{"compound": "M'-type YTaO4", "system": "+1% uniaxial deformation along [001]", "method": "DFT (PBEsol)", "strain energy per atom [meV per atom]": 0.830, "uniaxial normal stress (compression negative) [GPa]": 2.349}
{"compound": "Pt3Ag", "space_group": "Pm-3m", "method": "EAM (force field)", "polycrystalline longitudinal sound velocity [km/s]": 4.245, "S-wave velocity of the polycrystalline material [km/s]": 1.843, "Debye temperature Θ_D from the average sound velocity [K]": 251.0}
{"compound": "Bi2SeTe2", "system": "freestanding sheet", "method": "DFT (PBEsol)", "CBM effective mass [m₀]": 0.09}
{"compound": "HfZrTi2Si8", "space_group": "Amm2", "system": "-2% biaxial strain in the (001) plane", "method": "PET-OMat-S (machine-learned potential)", "mean atomic volume [Å³ per atom]": 15.2}
{"compound": "SiO2", "space_group": "C2/c", "method": "DFT (PBE)", "remark": "doubtful", "hole effective mass (harmonic mean over directions) [m₀]": 2.422}
{"compound": "HfZrSe2Te2", "space_group": "P2/m", "system": "lattice parameters set to HfPtSe2Te2 values", "method": "r2SCAN+rVV10", "theoretical E_gap [eV]": 0.00}
{"compound": "GdCl3", "space_group": "P63/m", "system": "+2% uniaxial strain along [0001]", "method": "DFT (PBEsol)", "largest local magnetic moment (spin contribution) [μ_B]": 6.792, "strain energy per atom [meV per atom]": 1.089, "uniaxial normal stress (compression negative) [GPa]": 0.749}
{"compound": "SnSSe", "system": "freestanding sheet, +2.25% in-plane uniaxial strain perpendicular to the shortest lattice vector, other dimensions fixed", "method": "DFT (PBE)", "electron affinity χ [eV]": 5.40}
{"compound": "CsAlMo2O8 (cesium aluminum molybdenum oxide)", "space_group": "P-3m1", "method": "HSE06@PBE", "theoretical minimum vertical band gap [eV]": 5.745}
{"compound": "InZnAs (indium zinc arsenide)", "space_group": "F-43m", "system": "lattice parameters set to LiZnAs values", "method": "SevenNet-l3i5 (machine-learned potential)", "elastic stiffness c11 [GPa]": 142.0, "elastic stiffness c12 [GPa]": 183.8, "elastic stiffness c44 [GPa]": -37.97}
{"compound": "Hg4CdTe5 (mercury cadmium telluride)", "space_group": "Imm2", "method": "Stillinger-Weber (force field)", "mean atomic volume [Å³ per atom]": 33.8}
{"compound": "RbO4Cl", "space_group": "F-43m", "system": "on the lattice of CsO4Cl", "method": "r2SCAN meta-GGA", "theoretical E_gap [eV]": 5.59}